1. BaPdCuGa2 in P4/nmm: DFT (r2SCAN) DOS(E_F) 0.47 per eV per atom
2. LiSrN in P4_2/mmc: DFT (r2SCAN) electron band mass 0.28 m0
3. BiRe2O6 in C2/c: DFT (r2SCAN) compression modulus 163 GPa
4. ScZrZn4 in F-43m: DFT (r2SCAN) DOS(E_F) 0.57 per eV per atom
5. Tl2MgSn2S6 in C2/m: DFT (r2SCAN) non-SOC r2SCAN band gap 1.11 eV
6. Ba3H5Cl in Cmcm: hybrid DFT (HSE06) calculated lowest direct bandgap 3.49 eV, calculated band gap with SOC 3.38 eV
7. Mg4Cu3 in I4/mmm: DFT (r2SCAN) 3d-projected electron count per Cu site in the occupied bands 9.8, DOS-weighted average of E − E_F over occupied Cu 3d states -3.16 eV
8. CsYbInSe3 in Cmcm: r2SCAN+rVV10 DOS(E_F) 0.54 per eV per atom
9. V6O5F19 in P1: r2SCAN+U+rVV10 shifted to the HSE06 gap index of refraction at 589 nm along a principal axis tilted 42° from a 1.75, n(589 nm) at 9° from c 1.87, refractive index at 589 nm for light polarized at 40° to b 1.95
10. SrSn2Sb2 in R-3m: r2SCAN+rVV10 closest Sn–Sb contact distance 2.96 Å, closest Sr–Sb contact distance 3.34 Å
11. Pu2Pt in Pnma: DFT (r2SCAN) formation energy per atom -0.7 eV per atom
12. NiPtSbO6 in P4_2nm: r2SCAN+U Ni 3d PDOS at E_F (states/eV/Ni atom) 0.16, Pt 5d PDOS at E_F (states/eV/Pt atom) 0.57, Sb 5s PDOS at E_F (states/eV/Sb atom) 0.001, Sb 5p PDOS at E_F (states/eV/Sb atom) 0.011, O 2p PDOS at E_F (states/eV/O atom) 0.18
13. Ca2Ni16Zn in R3m: DFT (r2SCAN) maximum ρλ over the transport axes 17.3 ×10⁻¹⁶ Ω m², transport spin polarisation 63 %
14. NaZnFe2(PO4)3 in P2_12_12_1: r2SCAN+U shifted to the HSE06 gap threshold energy for direct absorption of 1 per micrometer 4.01 eV, calculated E_onset − E_g 0.05 eV, threshold energy for direct absorption of 10 per micrometer 4.24 eV, direct-transition absorption coefficient α(589 nm) 0.00 per μm, theoretical maximum power conversion efficiency of a 0.5 μm thick solar cell from direct absorption 0.0 %
15. calcium iridate (CaIrO3) in P6_322: DFT (r2SCAN) CIE 1976 lightness 42, CIELAB red-green coordinate a* 13, colour coordinate b* -8, C*_ab 15
16. La3Ir2Pt2Ge4 in Immm: DFT (r2SCAN) formation energy per atom -1.1 eV per atom
17. Sc2SnS in R-3m: DFT (r2SCAN) maximum ρλ over the transport axes 28.2 ×10⁻¹⁶ Ω m²
18. ScHf5P6 in C2/m: DFT (r2SCAN) closest Hf–P contact distance 2.61 Å, closest Sc–P contact distance 2.62 Å
19. Cs4(HSeO4)2(H3AsO4)(SeO4) in P21: r2SCAN shifted to the HSE06 gap index of refraction at 589 nm along a principal axis tilted 27° from a 1.60, refractive index for 589 nm light polarised parallel to the b-axis 1.62, n(589 nm) at 21° from c 1.63
20. RbTlPb2F6 in Amm2: DFT (r2SCAN) electron band mass 0.75 m0
21. La3Rh2Sn4 in C2/m: DFT (r2SCAN) atomic volume 26 Å³/atom
22. Ba7SrPd3 in Cm: r2SCAN+rVV10 DOS(E_F) 0.49 per eV per atom
23. ZnVP2O7 in P-1: r2SCAN+U elastic stiffness C24 -26.4 GPa, elastic stiffness C25 -1.3 GPa, elastic stiffness C26 -3.8 GPa, elastic stiffness C34 -34.5 GPa, elastic stiffness C35 2.3 GPa, elastic stiffness C36 -9.9 GPa
24. thiospinel CuIr2S4: DFT (r2SCAN) Cu 3d PDOS at E_F (states/eV/Cu atom) 0.52, Ir 5d PDOS at E_F (states/eV/Ir atom) 0.69, S 3p PDOS at E_F (states/eV/S atom) 0.47